Calculated properties

Compound  Space group  System  Functional  Remark  Result
KLiSeO₄  Imm2, No. 44  F4̄3m ordered phase  r2SCAN  -  lattice parameter a 5.670 Å; b-axis lattice constant 5.671 Å; unit cell dimension c 8.027 Å; theoretical density 2.432 g/cm3; average nearest-neighbour interatomic distance 1.907 Å
ZrPt3  I4/mmm  -  optB88-vdW  -  single-crystal elastic constant C13 179.9 GPa; single-crystal elastic constant C33 312.4 GPa; single-crystal elastic constant C44 110.6 GPa; polycrystalline Poisson's ratio ν (Hill average) 0.322; v_L (polycrystal) 4.479 km s⁻¹; polycrystalline shear wave velocity 2.297 km s⁻¹
delafossite CuInO2  R-3m  -1.5% uniaxial strain along [1-100], other dimensions held  LDA  -  lowest optical-branch frequency at the BZ center (negative for an imaginary mode) 117.9 cm^-1
MnGeTe₃  R3̄, No. 148  magnetic moments reversed on every other (101̄0) plane  r2SCAN+rVV10  -  density of states within about 0.4 eV of the Fermi energy 0.462 states/eV per atom; maximum local spin moment 3.744 μ_B
CH₆BF₄N₃  R3m, No. 160  pressure: 6 GPa  GLLB-SC  -  direction-averaged hole mass m_h (harmonic mean) 2.799 m_e
Au3TaTe4  P-42m  -  r2SCAN  -  atomic volume 28.9 Å3/atom
Au₂AgSn₄  R3̄m, No. 166  pressure: 1.5 GPa  r2SCAN  -  theoretical electronic band gap 0.00 eV
Pt3S2Se2Te2  P3m1  +3% uniaxial strain along [11-20], other dimensions held  r2SCAN+rVV10  doubtful: the k-mesh, or the interpolation on it, may be too coarse  density of states within about 0.2 eV of the Fermi energy 0.232 states/eV per atom